DFT results

r²SCAN+D3(BJ) run on In2Sc3Y2N7 (R3m, rhombohedral) finished: electron band mass = 0.49 m_0
PBEsol run on RbCs3Te2 (P-4m2, tetragonal) finished: electron band mass = 0.31 m_0